| Compound | Space group | Method | Remark | Result |
|---|---|---|---|---|
| HfS4Sn | R3m | rVV10 | - | direction-averaged hole mass m_h (harmonic mean) 0.524 m0 |
| NaBaHgBi | F-43m | GGA-PBEsol | doubtful | direction-averaged hole mass m_h (harmonic mean) 0.190 m0 |
| B2CaO4 | Cccm | N12 | doubtful | direction-averaged hole mass m_h (harmonic mean) 1.459 m0 |
| Mg4S2SeTe | Pmm2 | r²SCAN | doubtful | direction-averaged hole mass m_h (harmonic mean) 0.680 m0 |
| C3F3LaO9Y2 | Amm2 | r2SCAN-L | doubtful | direction-averaged hole mass m_h (harmonic mean) 2.506 m0 |
| Al2GeSiTe6 | Cm | r²SCAN | - | direction-averaged hole mass m_h (harmonic mean) 0.363 m0 |
| O8P2SrZr | C2/m | r²SCAN | doubtful: two programs disagree under PBEsol | direction-averaged hole mass m_h (harmonic mean) 5.391 m0 |
| Cu2Ga4As2SeS3 | C2 | r2SCAN+D3(BJ) | - | direction-averaged hole mass m_h (harmonic mean) 0.249 m0; ΔE_mix vs. I-4m2 CuGa2AsSe2 and I-4m2 CuGa2AsS2 0.604 meV/atom |
| Cl2Cs2HfI4 | C2/m | HSE | - | direction-averaged hole mass m_h (harmonic mean) 1.500 m0; maximum zone-centre phonon frequency ω_max of the modelled cell 289.8 cm^-1 |
| AuHgRbS2 | Cmme | GGA-PBEsol | - | direction-averaged hole mass m_h (harmonic mean) 0.707 m0 |
| Al3As5B2 | Imm2 | BEEF-vdW | - | direction-averaged hole mass m_h (harmonic mean) 0.206 m0 |
| In2O8SnTe | Cmmm | SCAN+rVV10 | - | direction-averaged hole mass m_h (harmonic mean) 1.532 m0 |
| NbV3O10 | Pm | rVV10 | - | direction-averaged hole mass m_h (harmonic mean) 2.693 m0; maximum zone-centre phonon frequency ω_max of the modelled cell 1040 cm^-1 |
| Te4Sb3AsCl4 | Cm | r2SCAN+D3(BJ) | - | direction-averaged hole mass m_h (harmonic mean) 0.719 m0 |
| Al2AsGa2Sb3 | Pmm2 | r²SCAN | - | direction-averaged hole mass m_h (harmonic mean) 0.138 m0 |
| AgCuSiTe4Zn | I-4 | r²SCAN | - | direction-averaged hole mass m_h (harmonic mean) 0.180 m0; maximum zone-centre phonon frequency ω_max of the modelled cell 340.2 cm^-1; ΔE_mix vs. I-42m Cu2ZnSiTe4 and I-42m Ag2ZnSiTe4 4.827 meV/atom |